At the PBE level, HfNiGe2 (space group Pmc21) (+0.5% biaxial strain in the (001) plane) shows a mean density of states in a window of roughly ±0.2 eV centred on EF of 0.557 states/eV per atom, an E_strained − E_unstrained of 0.441 meV/atom and an average in-plane normal stress (+ tensile, − compressive) of 0.799 GPa. At the PBE level, Mg2PdZn (space group P4/mmm) shows a mean density of states in a window of roughly ±0.2 eV centred on EF of 0.292 states/eV per atom and an average band velocity magnitude at EF of 10.56 10⁵ m/s. According to PBE, Hg5STe4 (space group R3m) (remark: doubtful) has a mean density of states in a window of roughly ±0.2 eV centred on EF of 0.055 states/eV per atom. At the PBEsol level, BaO6Ru2Sr (space group P4/mmm) shows a mean density of states in a window of roughly ±0.2 eV centred on EF of 1.077 states/eV per atom and a maximum atom-resolved spin moment of 0.000 Bohr magnetons.